CsAuSe3 (110) surface (space group C2/c), 11.0 Å thin film by PBEsol -> conduction band minimum below the vacuum level 3.92 eV
Na2CdTiO4 (space group I-4), (100) surface, 10.2 Å film by HSE06 -> conduction band minimum below the vacuum level 3.11 eV
PbZnSeTe (space group P3m1), 2D form, layer number N = 1 by rVV10 (remark: doubtful) -> conduction band minimum below the vacuum level 4.53 eV
Cs2Sb2Al2O7 (10-11) surface (space group P-3m1), 8.7 Å thin film by TASK -> conduction band minimum below the vacuum level 1.31 eV
LiFeAl2O6 (010) surface (space group C2/m), 4.2 Å thin film by PBEsol (remark: not the ground state) -> conduction band minimum below the vacuum level 5.74 eV
WMoVSe6, sheet by PBEsol -> conduction band minimum below the vacuum level 5.31 eV
TaAsO5 (100) surface (space group P4/n), 16.6 Å thin film by r2SCAN+D3(BJ) -> conduction band minimum below the vacuum level 5.07 eV
In5NP4 (space group R3m), (11-20) surface, 6.1 Å film by HISS -> conduction band minimum below the vacuum level 4.15 eV